- rhombohedral HfHgSe2 (R-3m): r²SCAN+rVV10 ΔEf -1.11 eV per atom
- rhombohedral Bi2Fr3Cl9 (R3m): r²SCAN+rVV10 ΔEf -1.77 eV per atom
- monoclinic S3Cl (C2/m): r²SCAN+D3 ΔEf -0.01 eV per atom
- CsLuF4 (Fmmm): DFT-r2SCAN ΔEf -3.90 eV per atom
- TaC (P63/mmc): DFT-r2SCAN ΔEf -0.66 eV per atom [expt.: TaC (Fm-3m): formation enthalpy = -144.63 kJ/mol (298 K)]
- tetragonal Re2La3N7 (I4/mmm): DFT-r2SCAN ΔEf -1.08 eV per atom
- monoclinic potassium sodium niobate (Pm): DFT-r2SCAN ΔEf -2.75 eV per atom
- tetragonal TiGdSi (P4/nmm): DFT-PBE ΔEf -0.65 eV per atom
- tetragonal LiCs4Cl5 (P4/m): r²SCAN+rVV10 ΔEf -2.25 eV per atom
- triclinic Tc3Cr3La5O18 (P1): r²SCAN+U ΔEf -2.86 eV per atom
- NaCoH4 (Cmcm): DFT-PBE ΔEf -0.03 eV per atom
- monoclinic CrLaO4Cl (C2/m): DFT-r2SCAN ΔEf -2.57 eV per atom